Q: What does r²SCAN ΔSCF on r²SCAN+rVV10 geometries give for a W atom (in F5W; bonded to 5 F, and to O of the surface) of the adsorbed product of the step O-H* + WF6 → O-WF5* + HF on 4H-SiC(0001) surface functionalized with one OH at each top-layer Si site (θ = 1.02 nm⁻²) (remark: not checked against measurements; an idealized termination; the product may have lower forms; less sure, as electrons probably drifted into a level that the hole pulls down; less sure for a transition metal in a compound)?
A: The W 4f7/2 core-level shift with respect to W bound to 6 F atoms in gaseous WF6 is -4.13 eV and the final-state effect on the W 4f7/2 core-electron binding energy shift from W bonded to 6 F in gaseous WF6 is -2.85 eV.

Task: estimate the r²SCAN+rVV10 result for XeF2 adsorbed on Si(100)-(2×1), with one NH2 and one H on each dimer, and every NH2 on the same side of the row (coverage 0.85 per nm², intact) (remark: at best metastable, as a reacted form is lower in r2SCAN+rVV10).
Answer: adsorbate net charge from Bader analysis -0.04 e and E_vac(after adsorption) − E_vac(before adsorption) -0.05 eV

Task: estimate the rev-vdW-DF2 result for a 3-layer stack of GaS in AbbA CaaC AccA stacking (registry given bottom first, anions in caps) (remark: not checked against measurements; this method probably binds layers somewhat too strongly).
Answer: per-interface interlayer cohesive energy 15.81 meV/Å²

Task: estimate the DD-r²SCAN result for sodium replacing copper paired with hydrogen at an interstitial site in cuprite Cu2O (most stable geometry for each charge state) (remark: the supercell may bias an open shell's anisotropy; not checked against measurements).
Answer: minimum principal component of the elastic dipole tensor for q = 0 (positive = expansive) 5.6 eV, second-largest principal component of the elastic dipole tensor for charge state 0 (positive if the defect expands the lattice) 7.1 eV and highest principal component of the elastic dipole tensor, P_max (charge state 0, positive for expansion of the host) 8.7 eV